Calculated properties

hexagonal Sr₂PdTiO₆ (space group P6₃/mmc, No. 194)
functional: r2SCAN
formation energy: -2.54 eV/atom